1. ErNi6Si4 in P-6m2: r²SCAN E_form -0.69 eV per atom
2. PbSe4Sn3 in #6: HSE theoretical E_g 1.02 eV
3. C12Ge2Y3 in #164: rev-vdW-DF2 E_form -0.27 eV per atom
4. InO6SnTa in #149, (21-31) face: r²SCAN specific surface energy 1.44 J m⁻²